First-principles data

| compound | symmetry | functional | remark | calculated smallest direct gap [eV] | measured |
|---|---|---|---|---|---|
| Al2SiO5 | Pnnm | r2SCAN meta-GGA | - | 5.67 | band gap 9.2 eV (andalusite, 300 K, normal-incidence specular reflectance) |
| K3YSi2O7 | P6_3/mmc, hexagonal | r2SCAN meta-GGA | - | 4.17 | - |
| NbIO6 | P-421m | HSE06 hybrid DFT | - | 3.18 | - |
| BeB2O4 | I-42d | r2SCAN meta-GGA | - | 8.70 | - |
| NdThP3Se | P2_1/m, monoclinic | HSE06 hybrid DFT | 4f levels left out | 0.33 | - |
| CsBaBr3 (cesium barium bromide) | Pnma, orthorhombic | HSE06 hybrid DFT | - | 5.88 | - |
| RbLaMo2O8 (rubidium lanthanum molybdenum oxide) | I-4, tetragonal | HSE06 hybrid DFT | - | 4.98 | - |
| Ga2Al2SeS5 | Pc, monoclinic | HSE06 hybrid DFT | - | 3.14 | - |
| Li2MgS2 (lithium magnesium sulfide) | P-3m1, trigonal | HSE06 hybrid DFT | - | 4.74 | - |
| Na8O3(O2) | Cmmm, orthorhombic | r2SCAN meta-GGA | - | 2.61 | - |
| Sr3MgNb2O9 (strontium magnesium niobate) | P-3c1, trigonal | r2SCAN meta-GGA | - | 3.58 | - |
| LiNbB2O6 | P2_1, monoclinic | r2SCAN meta-GGA | - | 4.17 | - |